First-principles data

r2SCAN+rVV10 predicts that non-crystalline Si0.65Sr0.35O1.65 (remark: a learned potential made the glass) has a specific heat capacity in the harmonic approximation at 500 K of 0.723 J/g·K and a specific heat capacity in the harmonic approximation at 600 K of 0.761 J/g·K.
r2SCAN+rVV10 predicts that amorphous Si54Na30B16 oxide (remark: a learned potential made the glass) has a specific heat capacity in the harmonic approximation at 500 K of 1.04 J/g·K and a specific heat capacity in the harmonic approximation at 600 K of 1.10 J/g·K.
r²SCAN predicts that a-B35Fe55Ta10 (remark: a learned potential made the glass) has a specific heat capacity in the harmonic approximation at 100 K of 0.178 J/g·K, a specific heat capacity in the harmonic approximation at 150 K of 0.260 J/g·K, a specific heat capacity in the harmonic approximation at 200 K of 0.316 J/g·K, a specific heat capacity in the harmonic approximation at 250 K of 0.354 J/g·K, a specific heat capacity in the harmonic approximation at 300 K of 0.381 J/g·K and a specific heat capacity in the harmonic approximation at 400 K of 0.414 J/g·K.
r2SCAN+rVV10 predicts that non-crystalline B69C31 (2.101 g/cm3) (remark: a learned potential made the glass) has a specific heat capacity in the harmonic approximation at 500 K of 1.62 J/g·K and a specific heat capacity in the harmonic approximation at 600 K of 1.77 J/g·K.
r2SCAN+rVV10 predicts that non-crystalline B0.53Mg0.47OxNy (N/(N+O) = 0.45) (remark: a learned potential made the glass) has a specific heat capacity in the harmonic approximation at 100 K of 0.302 J/g·K, a specific heat capacity in the harmonic approximation at 150 K of 0.498 J/g·K, a specific heat capacity in the harmonic approximation at 200 K of 0.664 J/g·K, a specific heat capacity in the harmonic approximation at 250 K of 0.801 J/g·K, a specific heat capacity in the harmonic approximation at 300 K of 0.913 J/g·K and a specific heat capacity in the harmonic approximation at 400 K of 1.08 J/g·K.
r2SCAN+rVV10 gives non-crystalline La0.83Zr0.17O1.585 (remark: a learned potential made the glass) a specific heat capacity in the harmonic approximation at 100 K of 0.176 J/g·K, a specific heat capacity in the harmonic approximation at 150 K of 0.248 J/g·K, a specific heat capacity in the harmonic approximation at 200 K of 0.296 J/g·K, a specific heat capacity in the harmonic approximation at 250 K of 0.328 J/g·K, a specific heat capacity in the harmonic approximation at 300 K of 0.349 J/g·K and a specific heat capacity in the harmonic approximation at 400 K of 0.374 J/g·K.
r2SCAN+rVV10 predicts that non-crystalline Al0.51Mg0.29Y0.2OxNy (N/(N+O) = 0.11) (remark: a learned potential made the glass) has a specific heat capacity in the harmonic approximation at 100 K of 0.225 J/g·K, a specific heat capacity in the harmonic approximation at 150 K of 0.375 J/g·K, a specific heat capacity in the harmonic approximation at 200 K of 0.502 J/g·K, a specific heat capacity in the harmonic approximation at 250 K of 0.601 J/g·K, a specific heat capacity in the harmonic approximation at 300 K of 0.676 J/g·K and a specific heat capacity in the harmonic approximation at 400 K of 0.776 J/g·K.
r2SCAN+rVV10 gives non-crystalline Ge5Se85Te10 (remark: a learned potential made the glass) a specific heat capacity in the harmonic approximation at 100 K of 0.220 J/g·K, a specific heat capacity in the harmonic approximation at 150 K of 0.255 J/g·K, a specific heat capacity in the harmonic approximation at 200 K of 0.272 J/g·K, a specific heat capacity in the harmonic approximation at 250 K of 0.280 J/g·K, a specific heat capacity in the harmonic approximation at 300 K of 0.286 J/g·K and a specific heat capacity in the harmonic approximation at 400 K of 0.291 J/g·K.
r2SCAN+rVV10 gives non-crystalline Zn0.56Ge0.3W0.14O1.58 (remark: a learned potential made the glass) a specific heat capacity in the harmonic approximation at 500 K of 0.520 J/g·K and a specific heat capacity in the harmonic approximation at 600 K of 0.539 J/g·K.
r²SCAN predicts that a-Fe81P19 (remark: a learned potential made the glass) has a specific heat capacity in the harmonic approximation at 500 K of 0.471 J/g·K and a specific heat capacity in the harmonic approximation at 600 K of 0.476 J/g·K.
r2SCAN+rVV10 gives non-crystalline Zn0.78Sn0.22O1.22 (remark: a learned potential made the glass) a specific heat capacity in the harmonic approximation at 100 K of 0.211 J/g·K, a specific heat capacity in the harmonic approximation at 150 K of 0.302 J/g·K, a specific heat capacity in the harmonic approximation at 200 K of 0.370 J/g·K, a specific heat capacity in the harmonic approximation at 250 K of 0.420 J/g·K, a specific heat capacity in the harmonic approximation at 300 K of 0.455 J/g·K and a specific heat capacity in the harmonic approximation at 400 K of 0.499 J/g·K.
r2SCAN+rVV10 gives non-crystalline Ga0.29Ge0.29In0.29Zn0.13O1.58 (remark: a learned potential made the glass) a specific heat capacity in the harmonic approximation at 500 K of 0.526 J/g·K and a specific heat capacity in the harmonic approximation at 600 K of 0.544 J/g·K.
r2SCAN+rVV10 gives non-crystalline Si0.67Al0.33O1.835 (remark: a learned potential made the glass) a specific heat capacity in the harmonic approximation at 100 K of 0.264 J/g·K, a specific heat capacity in the harmonic approximation at 150 K of 0.420 J/g·K, a specific heat capacity in the harmonic approximation at 200 K of 0.552 J/g·K, a specific heat capacity in the harmonic approximation at 250 K of 0.662 J/g·K, a specific heat capacity in the harmonic approximation at 300 K of 0.753 J/g·K and a specific heat capacity in the harmonic approximation at 400 K of 0.891 J/g·K.
r²SCAN gives a-Mg0.7Cu0.3 (remark: a learned potential made the glass) a specific heat capacity in the harmonic approximation at 100 K of 0.410 J/g·K, a specific heat capacity in the harmonic approximation at 150 K of 0.531 J/g·K, a specific heat capacity in the harmonic approximation at 200 K of 0.592 J/g·K, a specific heat capacity in the harmonic approximation at 250 K of 0.624 J/g·K, a specific heat capacity in the harmonic approximation at 300 K of 0.643 J/g·K and a specific heat capacity in the harmonic approximation at 400 K of 0.664 J/g·K.
r2SCAN+rVV10 gives amorphous Si79Al21 oxynitride with 51% N (remark: a learned potential made the glass) a specific heat capacity in the harmonic approximation at 500 K of 0.970 J/g·K and a specific heat capacity in the harmonic approximation at 600 K of 1.04 J/g·K.
r2SCAN+rVV10 predicts that non-crystalline As27S73 (remark: a learned potential made the glass) has a specific heat capacity in the harmonic approximation at 100 K of 0.313 J/g·K, a specific heat capacity in the harmonic approximation at 150 K of 0.400 J/g·K, a specific heat capacity in the harmonic approximation at 200 K of 0.455 J/g·K, a specific heat capacity in the harmonic approximation at 250 K of 0.489 J/g·K, a specific heat capacity in the harmonic approximation at 300 K of 0.511 J/g·K and a specific heat capacity in the harmonic approximation at 400 K of 0.535 J/g·K.